- PbLu2O4 [Cmcm, #63]: DFT-r2SCAN directionally averaged hole effective mass (harmonic mean) 0.964 mₑ, highest zone-center phonon frequency of the computed cell 553.2 1/cm
- GaAl5P3Sb3 [Pmm2]: mTASK directionally averaged hole effective mass (harmonic mean) 0.266 mₑ
- CdInGaTe2S2 [P1, #1]: TASK directionally averaged hole effective mass (harmonic mean) 0.395 mₑ
- BaAg2SiTe3Se [Cm, #8]: DFT-r2SCAN directionally averaged hole effective mass (harmonic mean) 0.383 mₑ, highest zone-center phonon frequency of the computed cell 397.1 1/cm
- Na4BaBi2 [R-3m, #166]: DFT-r2SCAN directionally averaged hole effective mass (harmonic mean) 0.479 mₑ
- Y2Se2Te [P-3m1, #164]: DFT (LDA) directionally averaged hole effective mass (harmonic mean) 0.264 mₑ
- YAgSSe [R-3m, #166]: optB88-vdW directionally averaged hole effective mass (harmonic mean) 1.063 mₑ
- CaCdVO4 [Cm, #8]: DFT-HSE06 (remark: doubtful) directionally averaged hole effective mass (harmonic mean) 2.253 mₑ